Computed values

Task: estimate the PBEsol+DMFT at 600 K, paramagnetic result for RuGd3O6 (space group No. 206) (double counting: following, bands: pbesol, kelvin: 600).
Answer: PM-phase electronic gap within DMFT 0.9 eV, largest screened local moment along one axis from paramagnetic DMFT 0.97 μB and max. local √⟨m_z²⟩ (DMFT) 1.37 μB

Task: estimate the PBEsol+DMFT at 600 K, paramagnetic result for Ti2MnO4 (space group No. 76) (double counting: following, bands: pbesol, kelvin: 600).
Answer: PM-phase electronic gap within DMFT 0.0 eV and largest screened local moment along one axis from paramagnetic DMFT 4.81 μB

Q: What does PBEsol+DMFT at 600 K, paramagnetic give for 2H-CoBaO3 (space group No. 194) (double counting: following, kelvin: 600)?
A: The PM-phase electronic gap within DMFT is 0.0 eV, the DMFT mass enhancement is 2.90, the coefficient of the T-linear electronic heat capacity per formula unit in DMFT is 46.1 mJ/(mol K²), the largest screened local moment along one axis from paramagnetic DMFT is 0.90 μB and the max. local √⟨m_z²⟩ (DMFT) is 1.57 μB.

Task: estimate the PBEsol+DMFT at 600 K, paramagnetic result for Mg2TiO3 (space group Immm) (double counting: following, bands: pbesol, kelvin: 600).
Answer: PM-phase electronic gap within DMFT 0.0 eV, largest screened local moment along one axis from paramagnetic DMFT 1.69 μB and max. local √⟨m_z²⟩ (DMFT) 1.96 μB